Computed values

Compound & Symmetry & Case & experiment & Functional & Remark & Result \\
\hline
cubic ReTe2(0 0 1) & #205 & slab thickness = 9.8 Å & - & optB88-vdW & - & average DOS within approximately ±0.2 eV of the Fermi level 0.542 states/eV per atom \\
TaNbRu2 & P4/mmm & (110) surface, 6.5 Å film & - & PBE & - & average DOS within approximately ±0.2 eV of the Fermi level 0.919 states/eV per atom \\
orthorhombic Sc3CoC4(0 1 0) & #71 & slab thickness = 10.7 Å & - & PBE & - & average DOS within approximately ±0.2 eV of the Fermi level 0.530 states/eV per atom \\
L10 PdAu & P4/mmm & (110) surface, 6.0 Å film & - & r2SCAN & - & average DOS within approximately ±0.2 eV of the Fermi level 0.998 states/eV per atom \\
monoclinic WMoIn2As2(0 1 0) & #12 & slab thickness = 8.3 Å & - & PBEsol & - & average DOS within approximately ±0.2 eV of the Fermi level 0.632 states/eV per atom \\
cubic ordered Ca0.25Sr0.75(1 1 1) & #221 & slab thickness = 3.4 Å & - & PW91 & doubtful & average DOS within approximately ±0.2 eV of the Fermi level 0.352 states/eV per atom \\
TaVS5 & Pmm2 & - & - & r2SCAN+D3(BJ) & - & average DOS within approximately ±0.2 eV of the Fermi level 0.210 states/eV per atom \\
bcc Fe & #229 & - & ordered moment 2.18 μB (for Fe, net of 3d and 4s parts, neutron diffraction) & WC & - & average DOS within approximately ±0.2 eV of the Fermi level 0.968 states/eV per atom; average band velocity magnitude at E_F 4.039 10⁵ m/s; spin polarisation of the electronic states near the Fermi level 46.51 %; maximum local spin moment 2.180 Bohr magnetons \\
C54 TiGe2 & #70 & - & - & PBE+rVV10L & - & average DOS within approximately ±0.2 eV of the Fermi level 0.371 states/eV per atom \\
B2 RuAl(1 1 0) & #221 & slab thickness = 6.4 Å & - & r2SCAN & - & average DOS within approximately ±0.2 eV of the Fermi level 0.874 states/eV per atom \\
Li2Ga & Cmcm & (010) surface, 14.0 Å film & - & PBEsol & - & average DOS within approximately ±0.2 eV of the Fermi level 0.385 states/eV per atom \\
orthorhombic MoB4(1 1 0) & #71 & slab thickness = 5.1 Å & - & PBEsol & - & average DOS within approximately ±0.2 eV of the Fermi level 0.395 states/eV per atom \\
trigonal AuCuSb2 & #164 & - & - & PBEsol & - & average DOS within approximately ±0.2 eV of the Fermi level 0.426 states/eV per atom; average band velocity magnitude at E_F 8.144 10⁵ m/s \\
1T-TiTe2 & P-3m1 & sheet, 4 layers & - & r2SCAN+rVV10 & - & average DOS within approximately ±0.2 eV of the Fermi level 0.411 states/eV per atom \\
WGe2 & I4/mmm & (110) surface, 4.7 Å film & - & PBE & - & average DOS within approximately ±0.2 eV of the Fermi level 0.926 states/eV per atom \\
LuAl3 & P63/mmc & (0001) surface, 4.6 Å film & - & PBEsol & doubtful & average DOS within approximately ±0.2 eV of the Fermi level 0.735 states/eV per atom \\
orthorhombic NbW2Si6(0 0 1) & #69 & slab thickness = 6.8 Å & - & PBE & - & average DOS within approximately ±0.2 eV of the Fermi level 0.618 states/eV per atom \\
HfNi4As2 & - & (001) film, about 8 Å thick (on the ordered crystal's own axes), with Fe for the outermost Ni & - & r2SCAN+rVV10 & - & average DOS within approximately ±0.2 eV of the Fermi level 0.700 states/eV per atom; spin polarisation of the electronic states near the Fermi level -57.94 %; maximum local spin moment 2.955 Bohr magnetons \\
orthorhombic CrNb2CN2(0 0 1) & #71 & slab thickness = 18.4 Å & - & PBEsol & - & average DOS within approximately ±0.2 eV of the Fermi level 0.481 states/eV per atom; spin polarisation of the electronic states near the Fermi level 8.00 %; maximum local spin moment 1.862 Bohr magnetons \\
tetragonal NaYAgIn(1 1 0) & #99 & slab thickness = 7.7 Å & - & LDA & - & average DOS within approximately ±0.2 eV of the Fermi level 0.757 states/eV per atom \\
tetragonal LaIr2As2(1 1 0) & #129 & slab thickness = 8.7 Å & - & PW91 & - & average DOS within approximately ±0.2 eV of the Fermi level 0.528 states/eV per atom \\
hexagonal TiCuSb(11-20) & #194 & slab thickness = 9.0 Å & - & PBE & - & average DOS within approximately ±0.2 eV of the Fermi level 1.099 states/eV per atom \\
HfNi2Si2 & I4/mmm & - & - & PBEsol & - & average DOS within approximately ±0.2 eV of the Fermi level 0.516 states/eV per atom \\
tetragonal LaNiBN & #129 & - & - & LDA & - & average DOS within approximately ±0.2 eV of the Fermi level 0.424 states/eV per atom \\
AuCu & P-6m2 & (11-20) surface, 8.6 Å film & - & PBE & - & average DOS within approximately ±0.2 eV of the Fermi level 0.342 states/eV per atom \\
orthorhombic AuAg(0 1 0) & #59 & slab thickness = 10.1 Å & - & PBE+D3(BJ) & - & average DOS within approximately ±0.2 eV of the Fermi level 0.274 states/eV per atom \\
tetragonal ordered Hf0.5Zr0.5N(1 1 0) & #123 & slab thickness = 4.5 Å & - & LDA & - & average DOS within approximately ±0.2 eV of the Fermi level 0.464 states/eV per atom \\
CaLi2 & - & (10-10) film, ca. 11 Å thick & - & PBE & - & average DOS within approximately ±0.2 eV of the Fermi level 0.724 states/eV per atom \\
trigonal Cu5Zn(10-10) & #164 & slab thickness = 8.8 Å & - & PBEsol & doubtful & average DOS within approximately ±0.2 eV of the Fermi level 0.301 states/eV per atom \\
Mg2LaNi & Cmcm & (001) surface, 12.4 Å film & - & PBEsol & - & average DOS within approximately ±0.2 eV of the Fermi level 0.548 states/eV per atom \\
monoclinic Pt3S2Se4 & #12 & - & - & PBEsol & doubtful & average DOS within approximately ±0.2 eV of the Fermi level 0.175 states/eV per atom \\
TaC & - & (001) film, about 9 Å thick, with Nb for the outermost Ta & - & PBEsol & - & average DOS within approximately ±0.2 eV of the Fermi level 0.420 states/eV per atom \\